First-principles data

* gas-phase reaction WCl5 + C6H5OH → W(OC6H5)Cl4 + HCl, second reactant: a molecular model of a phenolic hydroxyl; surface modeled: an oxidised carbon mask, or a resist: PBE0-D3(BJ)//ωB97X-D3(BJ) (remark: not checked against measurements; strong spin-orbit coupling is left out) heat of reaction ΔH at 298 K -23.5 kJ/mol
* the gas-phase reaction SiI3OC(CH3)(CHC(CH3)(O)) → SiIOC(CH3)(CHC(CH3)(O)) + I2: optB88-vdW//PBE0-D3(BJ) (remark: not checked against measurements) ΔH<sub>rxn</sub> at 298 K 160.7 kJ/mol
* the gas-phase reaction BCl2(NiPr2) → BHCl2 + iPrN=CMe2: ωB97M-V//PBE0-D3(BJ) in PySCF (remark: not checked against measurements) heat of reaction at 298 K (ΔH, negative if exothermic) 194.9 kJ/mol
* gas-phase reaction Hf(CH3O)3Cp + cyclo[OSiH2OSiH2] → Hf(OSiH2OSiH2(cyclo[CHCHCHCHCH]))(CH3O)3, second reactant: a molecular model of a siloxane ring of two Si; surface modeled: silica: PBE0-D3(BJ)//ωB97X-D3(BJ) (remark: not checked against measurements) heat of reaction ΔH at 298 K -80.3 kJ/mol
* gas-phase reaction MoOF4 + Si(OH)(NH2)3 → MoO(OSi(NH2)3)F3 + HF, second reactant: a molecular model of a silanol on nitride; surface modeled: silicon nitride: CCSD(T)//ωB97X-D3(BJ) (ωB97X-V for some structures) (remark: not checked against measurements; the new group bends back onto the metal, which a surface may not allow) heat of reaction ΔH at 298 K -55.4 kJ/mol
* gas-phase reaction W(CH3)6 → W(CH3)5 + CH3: ωB97M-V//PBE0-D3(BJ) ΔH<sub>rxn</sub> at 298 K 152.8 kJ/mol
* the gas-phase reaction Ta(CH3O)5 → Ta(CH3O)3(HCHO) + CH3OH: ωB97M-V//PBE0-D3(BJ) (remark: not checked against measurements) ΔH<sub>rxn</sub> at 298 K 186.7 kJ/mol
* the gas-phase reaction Al(C2H5)2Cl → AlH(C2H5)Cl + C2H4: optB88-vdW//PBE0-D3(BJ) (remark: the same calculation in ωB97M-V missed its lab check) ΔH<sub>rxn</sub> at 298 K 114.4 kJ/mol
* the gas-phase reaction TeH(NMe2) → Te + HNMe2: PBE0-D3(BJ) (remark: not checked against measurements; spin-orbit coupling is treated only roughly) heat of reaction at 298 K (ΔH, negative if exothermic) 58.1 kJ/mol, reaction entropy ΔS<sub>r</sub> (298 K, 1 bar) 124 J/(mol K)
* gas-phase reaction WOI → WO + I: rev-vdW-DF2//PBE0-D3(BJ) (remark: not checked against measurements; spin-orbit coupling is treated only roughly; a ground state's spin is unsure) ΔH<sub>rxn</sub> at 298 K 298.6 kJ/mol
* vapor-phase abstraction reaction of NbF<sub>5</sub> with hydrogen atoms producing NbF<sub>4</sub> and HF: r²SCAN-D4//ωB97X-D3(BJ) (remark: the same calculation in ωB97M-V missed its lab check on transition metals' reaction enthalpies) heat of reaction ΔH at 298 K -14.9 kJ/mol
* the gas-phase reaction MoCpEt(CO)3 + SiH4 → MoCpH(CO)3 + SiH3Et: ωB97M(2)//PBE0-D3(BJ) (remark: not checked against measurements) heat of reaction at 298 K (ΔH, negative if exothermic) -69.1 kJ/mol
* gas-phase reaction PEt3 + NH3 → PEt2(NH2) + C2H6: CCSD(T)//PBE0-D3(BJ) (remark: not checked against measurements) heat of reaction at 298 K (ΔH, negative if exothermic) -17.4 kJ/mol
* vapor-phase ligand metathesis of CuI with SiH<sub>2</sub>Cl<sub>2</sub> giving CuCl and SiH<sub>2</sub>ClI: CCSD(T)//ωB97X-D3(BJ) (remark: not checked against measurements) heat of reaction ΔH at 298 K 58.1 kJ/mol
* vapor-phase ligand metathesis of MoCl<sub>5</sub> with AlH(CH<sub>3</sub>)<sub>2</sub> giving MoHCl<sub>4</sub> and Al(CH<sub>3</sub>)<sub>2</sub>Cl: r²SCAN-D4//ωB97X-D3(BJ) (remark: not checked against measurements) heat of reaction ΔH at 298 K -105.9 kJ/mol
* the gas-phase reaction MoOF4 → MoF4 + O: CCSD(T)//PBE0-D3(BJ) (remark: not checked against measurements) ΔH<sub>rxn</sub> at 298 K 575.0 kJ/mol
* gas-phase reaction AlHMe2 + HF → AlHMeF + CH4: r²SCAN-D4//PBE0-D3(BJ) heat of reaction at 298 K (ΔH, negative if exothermic) -196.8 kJ/mol
* gas-phase reaction N2 → 2 N: r²SCAN-D4//PBE0-D3(BJ) (remark: not checked against measurements) ΔH<sub>rxn</sub> at 298 K 909.5 kJ/mol
* gas-phase addition of Si<sub>2</sub>H<sub>6</sub> to MoO<sub>2</sub>F<sub>2</sub> to form MoO(SiH<sub>3</sub>O)(SiH<sub>3</sub>)F<sub>2</sub>: ωB97M-V//ωB97X-D3(BJ) (remark: not checked against measurements) heat of reaction ΔH at 298 K -70.7 kJ/mol, Gibbs free energy of reaction at 100 °C and 1 bar -15.5 kJ/mol, Gibbs free energy of reaction at 200 °C and 1 bar 0.1 kJ/mol, Gibbs free energy of reaction at 300 °C and 1 bar 15.6 kJ/mol, Gibbs free energy of reaction at 400 °C and 1 bar 31.0 kJ/mol
* the gas-phase reaction TaF4(NiPr2) → TaF4(NHiPr) + propene: r²SCAN-D4//PBE0-D3(BJ) (remark: not checked against measurements) heat of reaction at 298 K (ΔH, negative if exothermic) 68.4 kJ/mol
* gas-phase reaction RuOF3 → RuF3 + O: rev-vdW-DF2//PBE0-D3(BJ) (remark: not checked against measurements) ΔH<sub>rxn</sub> at 298 K 503.2 kJ/mol
* gas-phase reaction HfCp2Cl2 + H2O → HfCp2Cl(OH) + HCl: ωB97M(2)//PBE0-D3(BJ) (remark: not checked against measurements) heat of reaction at 298 K (ΔH, negative if exothermic) 46.8 kJ/mol
* gas-phase reaction Ir(Me-amd)(CO)2 → Ir(CO)2 + Me-amd, Me-amd: N,N'-dimethylacetamidinate: r²SCAN+rVV10//PBE0-D3(BJ) (remark: not checked against measurements; spin-orbit coupling is treated only roughly) ΔH<sub>rxn</sub> at 298 K 413.7 kJ/mol
* gas-phase reaction RuCp2 + HF → RuCpF + CpH: ωB97M(2)//PBE0-D3(BJ) (remark: not checked against measurements) heat of reaction at 298 K (ΔH, negative if exothermic) 280.4 kJ/mol
* gas-phase reaction Al(CH3O)Cl2 → Al(HCHO)Cl2 + H: r²SCAN+rVV10//PBE0-D3(BJ) (remark: not checked against measurements) ΔH<sub>rxn</sub> at 298 K 379.4 kJ/mol
* gas-phase reaction Ru(hfac)2(CO)2 → Ru(hfac)2(CO) + CO, hfac: hexafluoroacetylacetonate: rev-vdW-DF2//PBE0-D3(BJ) (remark: the same calculation in ωB97M-V missed its lab check) ΔH<sub>rxn</sub> at 298 K 195.4 kJ/mol
* gas-phase reaction Ru(Me-amd)2(CO)2 → RuH(Me-amd)(CO)2 + CH3NC(CH3)NCH2, Me-amd: N,N'-dimethylacetamidinate: CCSD(T)//PBE0-D3(BJ) (remark: not checked against measurements) ΔH<sub>rxn</sub> at 298 K 190.6 kJ/mol
* homogeneous gas reaction IrF<sub>6</sub> + SiH<sub>3</sub> → IrF<sub>5</sub> + SiH<sub>3</sub>F (abstraction route): PW6B95-D3(BJ)//ωB97X-D3(BJ) (remark: the same calculation in ωB97M-V missed its lab check on transition metals' reaction enthalpies; a ground state's spin is unsure; strong spin-orbit coupling is left out) heat of reaction ΔH at 298 K -303.5 kJ/mol
* the gas-phase reaction WCl5 + NH3 → WCl4(NH2) + HCl: PBE0-D3(BJ) (remark: not checked against measurements; spin-orbit coupling is treated only roughly) heat of reaction at 298 K (ΔH, negative if exothermic) -16.9 kJ/mol, reaction entropy ΔS<sub>r</sub> (298 K, 1 bar) -4 J/(mol K)
* gas-phase reaction ReO3(OtBu) → ReO3(OH) + Me2C=CH2: ωB97M-V//PBE0-D3(BJ) (remark: not checked against measurements) heat of reaction at 298 K (ΔH, negative if exothermic) 87.0 kJ/mol, ΔG<sub>rxn</sub> at 298 K and 1 bar 33 kJ/mol, ΔG<sub>rxn</sub> at 500 K and 1 bar -6 kJ/mol, ΔG<sub>rxn</sub> at 700 K and 1 bar -44 kJ/mol
* gas-phase reaction Rh(acac)(cod) → Rh(acac) + cod, acac: acetylacetonate, cod: 1,5-cyclooctadiene: optB88-vdW//PBE0-D3(BJ) (remark: not checked against measurements; a ground state's spin is unsure) ΔH<sub>rxn</sub> at 298 K 368.9 kJ/mol
* gas-phase reaction Hf(NEt2)(OMe)3 → Hf(NHEt)(OMe)3 + C2H4: CCSD(T)//PBE0-D3(BJ) (remark: not checked against measurements) heat of reaction at 298 K (ΔH, negative if exothermic) 74.7 kJ/mol